* Pb5Si3 (P-43m): SCAN electronic DOS in a window of about ±0.2 eV centered on the Fermi energy 0.132 states/eV per atom